When a substrate-free Hf0.5Zr0.5O2 film with a thickness of 6 cation layers, cut parallel to the (001) plane of the polar Pca21 crystal (polar axis along c, alternating Hf/Zr layers, substitution of 2 Cl for one O, 1 per face per 26 Å² cell, face polarity labels taken from the as-cut slab) is calculated with HSE06 on r2SCAN+rVV10 geometries (remark: not checked against measurements; the film left that phase as it relaxed, and what it became depends on the search; the k-mesh can miss a band edge), the ionisation energy EI on the P+ side is 8.19 eV, the ionisation energy at the polarisation's negative face is 8.26 eV, the P+ surface electron affinity is 3.93 eV, the χ (P⁻ surface) is 3.99 eV and the theoretical bandgap (counting any surface states) is 4.27 eV.
When a free-standing (111) film of 5 cation layers cut from polar orthorhombic (Pca21) ZrO2 (polar axis c, at +1.5% biaxial strain, bare) is calculated with one-shot HSE06 on r2SCAN+rVV10 orbitals and geometries (remark: not checked against measurements; the k-mesh can miss a band edge), the ionisation energy EI on the P+ side is 6.57 eV, the ionisation energy at the polarisation's negative face is 7.75 eV, the P+ surface electron affinity is 2.33 eV, the χ (P⁻ surface) is 3.50 eV and the theoretical bandgap (counting any surface states) is 4.24 eV.